DFT results

Calculations on the reaction Rh(acac)(cod)* → Rh(cyclo[CH2CH2CHCHCH2CHCHCH])(acac)* + H* on Rh(211) precovered with 11.2 B per nm² (1.78 nm² cell, acac: acetylacetonate, cod: 1,5-cyclooctadiene) with r2SCAN+rVV10//rev-vdW-DF2 (remark: the same calculation in rev-vdW-DF2 missed its lab check on clean surfaces' barriers; the barrier may be far too high, as the path may not begin at the reactant's lowest pose; the slab's lower magnetic state isn't used) yield an energy of the transition state relative to the gas-phase reactant of -2.66 eV.

Calculations on the B-C pair (B_{Si}–C_{Si}) in 4H-SiC (4H polytype, charge 0, C1 symmetry) with HSE06 at r2SCAN's lattice (remark: further local modes may be missing) yield a bond length C-C (the shortest at the defect) of 1.570 Å and a mean distance from B to 3 C neighbours (for the defect's B) of 1.641 Å.

With transition-state theory on RPBE//r2SCAN+rVV10, we obtain for the reaction NH3 → NH2* + H* (dissociative adsorption) on uncovered Ni(111) surface (0.83 nm² cell) (remark: r2SCAN+rVV10 missed its lab check on barriers) a log10 of the rate constant of crossing the barrier in s⁻¹ (from the adsorbed state, 400 °C) of 2.6.

With r2SCAN+rVV10, we obtain for a shorted capacitor of tetragonal (P4mm) PbTiO3 (001) between Al(001) electrodes (16 cation planes thick, ending in TiO2 below and PbO above, fcc Al strained to fit the film, abrupt single-domain model) (remark: not checked against measurements; carriers spilled into the film in r2SCAN+rVV10, so barriers and fields reflect a pinned band edge, not the interface; an electrode reconstructed; sensitive to the k-mesh; such voltages were far off in lab checks, mostly with the wrong sign) a built-in voltage (top electron barrier minus bottom, at zero displacement field) of 0.68 V.

Calculations on CH3OH* → CH3O* + H* on Ir(211) at a MeCp precoverage of 1.6 nm⁻² (1.82 nm² cell) with RPBE//rev-vdW-DF2 (remark: not checked against measurements) yield a reaction energy (each species adsorbed separately) of -0.68 eV.

Calculations on the dissociation of aqueous [La(C2H4NO2)(H2O)8]²⁺ into [La(C2H4NO2)(OH)(H2O)7]⁺ and H⁺ (ligand, in any protonation state: glycinate) with PBE0-D3(BJ)/SMD//B3LYP-D4 with no outer waters and a literature proton hydration energy (remark: the same calculation in ωB97M-V/SMD missed its lab check; the method's mean absolute error on like measurements is 4.1 log units) yield a pKa at 25 °C of 13.3.

With PBEsol on HSE06 geometries, we obtain for the C-Si pair (C_{N}–Si_{Al}) in w-AlN (charge +1, spin 1/2, about Cs symmetry, nucleus: N with 4 Al at 1.88 to 1.91 Å, 3.02 Å from the atom with the most spin, mean of 2 alike) an isotropic ¹⁴N hyperfine coupling a of 3.31 MHz, an axial ¹⁴N hyperfine coupling b (A∥ = a + 2b) of 3.13 MHz, a quadrupole coupling eQVzz/h of ¹⁴N of 0.35 MHz and a net spin on the atom (in its Voronoi cell) of 0.060 electrons.

With RPBE on r2SCAN geometries, we obtain for Ir diffusion by exchange with a vacancy in tetragonal MoSi2 [I4/mmm] (on Mo's site, paired with a vacancy of Mo) (remark: the same calculation in r2SCAN missed its lab check; may not be converged with the cell's size; an upper bound) an activation energy of diffusion at a fixed vacancy concentration of 5.41 eV.

Calculations on cyclo[C(CH2CH3)(SiH2)CHCHCHCH]* decomposition to adsorbed ethylcyclopentadienyl and SiH2* over Co/Si-terminated CoSi2(110) with optB88-vdW//rev-vdW-DF2 (remark: the same calculation in rev-vdW-DF2 missed its lab check) yield an activation barrier from the adsorbed reactant of 0.77 eV.

Calculations on a free-standing (111) nanofilm (thickness 3.1 nm) of orthorhombic TiSi2 [Fddd] (with a the shortest axis and c the longest, 50 atomic layers, both faces Si-terminated and cut 0.28 Å above the next Si layer) with PBEsol on rescaled r2SCAN geometries (remark: not checked against measurements; partly reconstructed from the ideal cut) yield an excess energy over the bulk crystal (0 K, surplus atoms referred to diamond Si) of 0.114 eV/atom and an excess energy per nominal surface area (0 K, surplus atoms referred to diamond Si) of 2.04 J/m².

Calculations on a C atom (in CH3; bonded to 3 H, and to Ga of the surface) of the adsorbed product of the step AlMe3 → AlMe2* + Me* on clean (110) surface of GaAs (coverage 0.74 per nm²) with PBEsol ΔSCF on r2SCAN+rVV10 geometries (remark: its lab check passed, but had no case like this; the product may have lower forms) yield a core-level C 1s binding energy (from the vacuum level of the adsorbate-free surface, calibrated to one measured line) of 288.04 eV.

With r2SCAN+rVV10//rev-vdW-DF2, we obtain for the formation of SiHBr2* and H* from adsorbed SiH2Br2 on (010)-oriented ScSi with Sc/Si surface termination (Miller indices for c < a < b) (remark: the same calculation in rev-vdW-DF2 missed its lab check; an adsorbate has partly split; it probably has a faster way to split; further bonds break past the saddle) an activation barrier from the adsorbed reactant of 0.67 eV.